First-principles data

formula  symmetry  case  method  result
Cu  Fm3̄m, cubic  [112̄]-oriented open step edge on the (111) face, unreconstructed, one layer high, from the vicinal (354) surface with terraces 10.1 Å wide  GGA-PBEsol  E_step(unrelaxed) − E_step(relaxed) per step period 84 meV; broken-bond count per step-edge repeat length (terrace contribution subtracted, neighbour cut-off 3.03 Å) 4; period along the step edge 4.37 angstrom; ledge height 2.06 angstrom
AlNi  Pm3̄m, cubic  surface step with line direction [11̄1] on the (110) plane, unreconstructed, one layer high, from the vicinal (4 3 -1) surface with terraces 8.2 Å wide  GGA-PBEsol  E_step(unrelaxed) − E_step(relaxed) per step period 161 meV; broken-bond count per step-edge repeat length (terrace contribution subtracted, neighbour cut-off 2.98 Å) 4; period along the step edge 4.96 angstrom; ledge height 2.02 angstrom
Ta  Im3̄m, cubic  surface step with line direction [11̄0] on the (110) plane, unreconstructed, one layer high, from the vicinal (7 7 -2) surface with terraces 11.5 Å wide  GGA-PBEsol  E_step(unrelaxed) − E_step(relaxed) per step period 376 meV; broken-bond count per step-edge repeat length (terrace contribution subtracted, neighbour cut-off 3.41 Å) 4; period along the step edge 4.64 angstrom; ledge height 2.32 angstrom
Mo  Im3̄m, cubic  step running along [011̄] that results from misorientation towards (111) on the (211) surface, unreconstructed, one layer high, from the vicinal (533) surface with terraces 14.4 Å wide  GGA-PBEsol  E_step(unrelaxed) − E_step(relaxed) per step period 91 meV; broken-bond count per step-edge repeat length (terrace contribution subtracted, neighbour cut-off 3.25 Å) 1.33; period along the step edge 4.42 angstrom; ledge height 1.28 angstrom
TiN  Fm3̄m, cubic  surface step with line direction [011] on the (100) plane, unreconstructed, one layer high, from the vicinal (7 -1 1) surface with terraces 10.4 Å wide, lowest-energy edge termination in PBEsol at midway chemical potentials, whose least coordinated atom is N with 3 neighbours, with 0.5 more N atoms per period than the crystal and its terraces would have  GGA-PBEsol  E_step(unrelaxed) − E_step(relaxed) per step period 686 meV; broken-bond count per step-edge repeat length (terrace contribution subtracted, neighbour cut-off 2.53 Å) 2; period along the step edge 2.98 angstrom; ledge height 2.11 angstrom